DFT results

formula, space group, theory, optical dielectric constant ε∞ (PBEsol)
monoclinic Tl4(SeO3)(SeO4), Cm, "PBEsol, on the structure from r²SCAN+rVV10", 4.75
rhombohedral HgCr2O7, R-3c, "PBEsol, on the structure from r²SCAN+U", 4.1
monoclinic K2Cu2Cd(CN)6, C2/m, "PBEsol, on the structure from r²SCAN", 2.82
Mn7O8, Fm-3m, "PBEsol, on the structure from r²SCAN+U", 8.83